Calculated properties

Formula & Space group & System & Functional & Remark & Result \\
\hline
MgTi₂O₄ spinel & Fd3̄m & at 10 GPa & DFT (r2SCAN) & - & density of states within about 0.4 eV of the Fermi energy 0.542 states/eV per atom \\
orthorhombic tantalum tungsten oxide TaW₃O₈ & Pmmm & - & DFT (PBE) & - & density of states within about 0.4 eV of the Fermi energy 0.397 states/eV per atom \\
monoclinic tantalum vanadium carbide Ta₃VC₄ & P2₁/m & +2% biaxial strain in the (001) plane, other dimensions held & DFT (PBEsol) & - & density of states within about 0.4 eV of the Fermi energy 0.399 states/eV per atom; strain energy per atom 19.37 meV/atom; mean biaxial stress (tension positive) 14.31 GPa \\
orthorhombic titanium hafnium niobium selenide TiHf₂NbSe₈ & Cmm2 & - & DFT (PBEsol) & - & density of states within about 0.4 eV of the Fermi energy 0.440 states/eV per atom \\
Ta4Co7Cu & C2/m & - & DFT (PBE) & - & density of states within about 0.4 eV of the Fermi energy 1.347 states/eV per atom \\
monoclinic CoNi₇Ge₄Si₄ & Pm & +1% biaxial strain in the (010) plane & DFT (r2SCAN) & - & density of states within about 0.4 eV of the Fermi energy 0.289 states/eV per atom; strain energy per atom 0.596 meV/atom; mean biaxial stress (tension positive) 0.780 GPa \\
orthorhombic niobium vanadium nitride NbVN₂ & Ama2 & - & DFT (PBE) & - & density of states within about 0.4 eV of the Fermi energy 0.332 states/eV per atom; energy relative to the P6̄m2 ordering -20.18 meV/atom \\
orthorhombic titanium niobium oxide TiNbO₄ & Pmma & -2.25% uniaxial strain along [010], other dimensions held & DFT (PBEsol) & doubtful: the average over energy may be far from the value at the Fermi level itself, and can even change the other way & density of states within about 0.4 eV of the Fermi energy 0.593 states/eV per atom \\
trigonal zirconium tantalum niobium nitride ZrTaNb₄N₆ & P3m1 & at 20 GPa & rSCAN & - & density of states within about 0.4 eV of the Fermi energy 0.405 states/eV per atom \\
Pu2C3-type Y₂C₃ & - & -0.5% uniaxial strain along [111] & DFT (PBEsol) & - & density of states within about 0.4 eV of the Fermi energy 0.353 states/eV per atom; strain energy per atom -0.015 meV/atom; uniaxial stress (tension positive) -0.400 GPa \\
trigonal hafnium tungsten nitride HfW₅N₆ & P3̄1m & - & DFT (PBE) & - & density of states within about 0.4 eV of the Fermi energy 0.430 states/eV per atom \\
hexagonal tungsten molybdenum nitride W₅MoN₆ & P6̄m2 & - & DFT-LDA & - & density of states within about 0.4 eV of the Fermi energy 0.497 states/eV per atom \\
tetragonal Pt₂NCl & P4₂ & - & r2SCAN+rVV10 & - & density of states within about 0.4 eV of the Fermi energy 0.571 states/eV per atom \\
TiMo3S4Se4 & Pmm2 & - & r2SCAN+rVV10 & doubtful: the average over energy may be far from the value at the Fermi level itself, and can even change the other way & density of states within about 0.4 eV of the Fermi energy 0.293 states/eV per atom \\
NbW2MoSe8 & Pmm2 & -0.75% biaxial strain in the (010) plane & GFN1-xTB (tight binding) & - & density of states within about 0.4 eV of the Fermi energy 0.308 states/eV per atom; strain energy per atom 1.095 meV/atom; mean biaxial stress (tension positive) -1.282 GPa \\
hexagonal tungsten tantalum rhenium sulfide W₂TaReS₈ & P6̄m2 & - & r2SCAN+D3(BJ) & - & density of states within about 0.4 eV of the Fermi energy 0.313 states/eV per atom; spin polarization P close to the Fermi level 22.27 %; max. atomic spin moment ms 0.476 μB \\
monoclinic ordered W₀.₅Mo₀.₅Ge₀.₇₅Si₁.₂₅ & Pm & - & DFT (PBE) & doubtful: the average over energy may be far from the value at the Fermi level itself, and can even change the other way & density of states within about 0.4 eV of the Fermi energy 0.167 states/eV per atom \\
orthorhombic tungsten rhenium oxide W₂ReO₉ & Cmmm & - & DFT (PBEsol) & - & density of states within about 0.4 eV of the Fermi energy 0.136 states/eV per atom \\
monoclinic cobalt nickel germanide Co₃NiGe₂ & Pm & +3% shear strain between [100] and [010] & DFT (PBEsol) & - & density of states within about 0.4 eV of the Fermi energy 0.944 states/eV per atom; spin polarization P close to the Fermi level -24.20 %; max. atomic spin moment ms 0.650 μB; strain energy per atom 2.769 meV/atom; shear stress 2.607 GPa \\
monoclinic ordered W₀.₂₅Mo₀.₇₅Te₂ & Pm & +1.5% biaxial strain in the (001) plane & DFT (r2SCAN) & - & density of states within about 0.4 eV of the Fermi energy 0.318 states/eV per atom \\
monoclinic tantalum niobium vanadium nitride Ta₂Nb₂V₃N₇ & C2/m & -1.2% biaxial strain in the (001) plane & DFT (r2SCAN) & - & density of states within about 0.4 eV of the Fermi energy 0.511 states/eV per atom; strain energy per atom 3.851 meV/atom; mean biaxial stress (tension positive) -5.108 GPa \\
hexagonal intermetallic Ni₈In₃Bi & P6̄m2 & at 1.5 GPa & DFT (PBEsol) & - & density of states within about 0.4 eV of the Fermi energy 0.751 states/eV per atom \\
trigonal Zr₁₀SiAsSb₆ & P3̄1m & +2% uniaxial strain along [0001] & WC & - & density of states within about 0.4 eV of the Fermi energy 0.505 states/eV per atom \\
orthorhombic intermetallic Al₂Nb & Fddd & - & DFT-LDA & - & density of states within about 0.4 eV of the Fermi energy 0.567 states/eV per atom \\
stannite Cu₂CoSiS₄ & - & at 5 GPa & DFT (PBEsol) & - & density of states within about 0.4 eV of the Fermi energy 0.417 states/eV per atom; max. atomic spin moment ms 1.819 μB \\
TaNb2WO8 & P-1 & -3% uniaxial strain along [010] & vdW-DF2 & - & density of states within about 0.4 eV of the Fermi energy 0.411 states/eV per atom \\
hexagonal cobalt niobium sulfide CoNb₃S₆ & P6₃22 & +1.5% biaxial strain in the (0001) plane & DFT (PBEsol) & - & density of states within about 0.4 eV of the Fermi energy 0.511 states/eV per atom; strain energy per atom 5.530 meV/atom; mean biaxial stress (tension positive) 3.796 GPa \\
trigonal Cu₂SbBr & P3m1 & on the lattice of Cu2AsBr & PBE+D3(BJ) & - & density of states within about 0.4 eV of the Fermi energy 0.344 states/eV per atom \\
orthorhombic intermetallic CaPtGa & Pnma & +2% uniaxial strain along [100] & DFT (PBEsol) & - & density of states within about 0.4 eV of the Fermi energy 0.541 states/eV per atom; strain energy per atom 2.017 meV/atom; uniaxial stress (tension positive) 1.471 GPa \\
V2W2Se7Te & P3m1 & on the lattice of Ta2W2Se7Te & DFT-LDA & - & density of states within about 0.4 eV of the Fermi energy 0.391 states/eV per atom \\
trigonal Nb₆WC₂N₅ & P3m1 & +1.5% biaxial strain in the (0001) plane & LAK & - & density of states within about 0.4 eV of the Fermi energy 0.283 states/eV per atom \\
trigonal Ta₂Mo₄CN₅ & P3m1 & -2% biaxial strain in the (0001) plane & DFT (PBE) & - & density of states within about 0.4 eV of the Fermi energy 0.376 states/eV per atom; strain energy per atom 18.09 meV/atom; mean biaxial stress (tension positive) -14.21 GPa \\